Computed values

NaLuRuH6 (F-43m)
functional: r2SCAN meta-GGA
highest nuclear quadrupole resonance frequency of hydrogen: 0.050 MHz

La2Y3N4 (C2/m)
functional: r2SCAN meta-GGA
electron occupation of the 5d subshell per lanthanum atom: 1.8
occupied La 5d band centre relative to E_F: -2.41 eV
electron occupation of the 4f subshell per lanthanum atom: 0.2
occupied La 4f band centre relative to E_F: -2.28 eV
electron occupation of the 4d subshell per yttrium atom: 1.5
occupied Y 4d band centre relative to E_F: -2.95 eV